Simulation summary

A substitutional aluminum impurity at the carbon site in beta-SiC was studied in hybrid DFT (HSE06), where its nearest-neighbour Al–C distance, charge state +5 equals 1.97 Å, its Al displacement from the ideal lattice site, charge state +5 equals 1.60 Å, its nearest-neighbour Al–C distance, charge state +4 equals 2.01 Å, its Al displacement from the ideal lattice site, charge state +4 equals 1.52 Å, its nearest-neighbour Al–C distance, charge state +3 equals 2.06 Å and its Al displacement from the ideal lattice site, charge state +3 equals 1.42 Å.